At the DFT (PBEsol) level, BaIO6Rh [P312, no. 149] shows a C44 of 36.44 GPa, a VRH Poisson's ratio of 0.323, a longitudinal sound velocity vl (polycrystalline) of 5.168 km/s, a transverse elastic wave velocity in the polycrystal of 2.643 km/s and a θD^el of 353.3 K.